1. ZnPS3 in P-1, No. 2, two-dimensional crystal, 2 layers: HSE06+D3 IP 7.04 eV
2. CdPbAsP(010) slab in Cc, No. 9, 4.3 Å film: r²SCANh IP 5.61 eV
3. Hf3S4Se2 in P31m, sheet, 3 layers: rev-vdW-DF2 (remark: doubtful) IP 6.33 eV
4. YF3 in P-3c1, (0001) surface, 3.5 Å film: r2SCAN IP 8.96 eV